Simulation summary

Ba2AgAu [P3m1, No. 156] by MACE-MPA-0 (machine-learned potential) → compression modulus 11 GPa
Hf2RuRh [P4/mmm, No. 123] by DFT-PBEsol → compression modulus 203 GPa
K3F2Cl [P-3m1] by DFT-PBEsol → compression modulus 27 GPa
KNaZn2P2 [P-3m1] by SOGGA → compression modulus 44 GPa
GaAl2As2P [Cm, No. 8] by PET-OMat-S (machine-learned potential) → compression modulus 69 GPa
AgSbS [C2/m] by PET-OMat-S (machine-learned potential) → compression modulus 22 GPa
W2TaAl3 [Cmmm, No. 65] by PET-OMat-S (machine-learned potential) → compression modulus 180 GPa
K2NaGaI4 [P2/m, No. 10] by PET-OMat-S (machine-learned potential) → compression modulus 13 GPa